First-principles data

1. the aqueous reaction HCl + Zr(OH)3(OZrF(OH)2) → ZrFCl(OH)2 + Zr(OH)4, undissociated molecules at 1 mol/L in pure water, no explicit solvent: r²SCAN-D4/SMD//B3LYP-D4 (remark: checked against only a few measurements) Gibbs energy of reaction at 25 °C -27.7 kJ/mol